DFT results

triclinic Ba<sub>7</sub>W<sub>16</sub>SbO<sub>48</sub> [P1] was studied in r2SCAN+U, where its bulk modulus B equals 78 GPa. trigonal WAlGe [P3<sub>2</sub>12] was studied in r2SCAN+rVV10, where its bulk modulus B equals 194 GPa.